Calculated properties

ScAgP2Se6, S substituting for Se in a sheet, 1 in 18 by TM => ionization energy 5.76 eV
Cu₂GeSSe₂ (Cmc2₁, No. 36), (100) slab, slab thickness = 5.8 Å by DFT (PBEsol) => electron affinity 4.45 eV
cubic spinel copper(II) chromite, neutral copper-on-chromium antisite defect (CuCr), calculated in a cell of 28 atoms by DFT (r2SCAN) (remark: doubtful) => DOS near EF (about ±0.4 eV) 0.462 states/eV per atom, spin polarization around the Fermi energy 99.18 %, net spin magnetization integrated over the cell 15 Bohr magnetons, largest atomic spin magnetic moment 2.447 Bohr magnetons
Ga₂SeTe₄ (C2/m, No. 12) by r2SCAN+D3(BJ) => density ρ 5.647 g cm⁻³, mean NN distance 2.631 angstrom, unit-cell edge length a 13.35 angstrom, lattice parameter b 4.071 angstrom, lattice parameter c 9.743 angstrom, interaxial angle β in the conventional cell 126.0 degrees